[PBEsol] RuCo₃Y₂Ge₄ (space group P4̄m2): formation energy = -0.7 eV atom⁻¹
[HSE06] AuKS₂ (space group Cmcm): formation energy = -0.6 eV atom⁻¹
[r²SCAN] ZnPd₂Ni₄Nb (space group P4̄m2): formation energy = -0.3 eV atom⁻¹
[MACE-MPA-0 (machine-learned potential)] NaLaSn2O6 (space group P4/mmm): formation energy = -2.2 eV atom⁻¹
[PBEsol] CdCoSc₃ (space group P6₃/mmc): formation energy = -0.2 eV atom⁻¹
[r²SCAN] AgCO₃ (space group R3̄c): formation energy = -0.9 eV atom⁻¹
[vdW-DF-cx] CuMgCl₃ (space group R3̄) (remark: doubtful: it includes the strain energy of another functional's geometry): formation energy = -1.5 eV atom⁻¹
[vdW-DF-C09] Zr₂I₄BrCl (space group Pm) (remark: doubtful: it includes the strain energy of another functional's geometry): formation energy = -1.6 eV atom⁻¹